{"formula": "clean W(110)", "case": "surface W atom (bonded to H and 10 W; level with the adsorbate-free surface's top heavy atom; one of 2 alike) beside reacted HexSH (split into C6H13S (on W) and H (on W)), areal coverage of 0.88 per square nanometer", "xc": "PBEsol ΔSCF on r²SCAN+rVV10 geometries", "remark": "its lab check passed, but had no case like this; other products may be lower", "core-level W 4f7/2 binding energy (from the Fermi level, calibrated to one measured line) [eV]": 31.20, "core-level W 4f7/2 binding-energy shift (relative to the substrate's own line) [eV]": -0.19}